| compound | symmetry | system | theory | remark | surface formation energy [J/m²] |
|---|---|---|---|---|---|
| Ga2AlAs3(11-20) surface | P3m1 | 6.1-Å-thick slab | PBE+D4 | doubtful: it includes the strain energy of another functional's geometry | 0.92 |
| ThCr2Si2-type LaPd2As2(1 0 0) surface | - | 6.5-Å-thick slab | MACE-MPA-0 (machine-learned potential) | - | 0.98 |
| auricupride (Cu3Au) | - | (1 1 1) surface plane, 4.3-Å-thick slab | DFT-r2SCAN | - | 1.27 |
| TaGe2(0 0 1) surface | Fddd | 6.7-Å-thick slab | DFT-PBEsol | - | 1.93 |
| InGa3P4 | P3m1 | (11-20) surface, 7.9 Å film | DFT-r2SCAN | doubtful: it includes the strain energy of another functional's geometry | 0.68 |
| B3N2P(11-20) surface | P3m1 | 4.1-Å-thick slab | DFT-PBEsol | - | 1.23 |
| ordered In0.5Al0.5P0.5Sb0.5(11-20) surface | R3m | 8.4-Å-thick slab | DFT-PBEsol | - | 0.39 |
| WMo2(0 0 1) surface | Fmmm | 20.0-Å-thick slab | DFT-PBE | doubtful: it includes the strain energy of another functional's geometry | 2.81 |
| TaWMo(1 0 0) surface | I4mm | 6.4-Å-thick slab | r2SCAN+rVV10 | - | 4.14 |
| RuAl2(1 1 0) surface | I4/mmm | 8.8-Å-thick slab | DFT-PBEsol | - | 1.97 |
| wurtzite GaSb | P63mc | (10-10) surface, 7.5 Å film | DFT-PBEsol | - | 0.46 |
| WSiC2(0 1 0) surface | Pmn21 | 13.3-Å-thick slab | DFT-PBEsol | - | 3.05 |
| ordered NiGe0.5Si0.5(0 0 1) surface | P21 | 4.6-Å-thick slab | r2SCAN+rVV10 | doubtful: it includes the strain energy of another functional's geometry | 0.95 |
| B1 HfN(0 0 1) surface | - | 9.1-Å-thick slab | DFT-PBEsol | doubtful: it includes the strain energy of another functional's geometry | 1.93 |
| HfMoN2(11-20) surface | P-6m2 | 7.2-Å-thick slab | PET-MAD-S 1.6 (machine-learned potential) | - | 1.23 |
| Li2O(1 1 1) surface | Fm-3m | 13.2-Å-thick slab | rigid-ion Morse (force field) | - | 0.65 |